Computed values

CdSn3TeSe3 (space group Amm2) was studied in PET-MAD-S 1.6 (machine-learned potential) (remark: without LO-TO splitting), where its top optical phonon equals 157 cm⁻¹. C10H8ClN3 (space group P-1) was studied in r2SCAN+D3(BJ) (remark: without LO-TO splitting), where its top optical phonon equals 3248 cm⁻¹. Ni5Al4Ge (space group P4/mmm) was studied in DFT-r2SCAN (remark: without LO-TO splitting), where its top optical phonon equals 380 cm⁻¹. Within MEAM (force field), Mn4Ni5 (space group I4/mmm) (remark: not the ground state; without LO-TO splitting) is found to have a top optical phonon of 268 cm⁻¹. W2Mn3Co (space group R-3m) was studied in SevenNet-0 (machine-learned potential) (remark: without LO-TO splitting), where its top optical phonon equals 331 cm⁻¹. Ag5Cu3 (space group I4mm) was studied in DFT-HSE06 (remark: without LO-TO splitting), where its top optical phonon equals 187 cm⁻¹. Al6GaP4As3 (space group R3m) was studied in PET-OMAD-S (machine-learned potential) (remark: without LO-TO splitting), where its top optical phonon equals 452 cm⁻¹. ScPo (space group P63/mmc) was studied in DFT-r2SCAN (remark: without LO-TO splitting), where its top optical phonon equals 179 cm⁻¹. Sr2Rh2Ni (space group Immm) was studied in PET-OMat-S (machine-learned potential) (remark: without LO-TO splitting), where its top optical phonon equals 206 cm⁻¹. NiPd8In5 (space group Amm2) was studied in MACE-MPA-0 (machine-learned potential) (remark: without LO-TO splitting), where its top optical phonon equals 180 cm⁻¹. Ru2Co2Ni3 (space group Cmmm) was studied in SevenNet-0 (machine-learned potential) (remark: without LO-TO splitting), where its top optical phonon equals 289 cm⁻¹. C12H6Se6 (space group C2/c) (at 4 GPa) was studied in rVV10 (remark: without LO-TO splitting), where its top optical phonon equals 3171 cm⁻¹.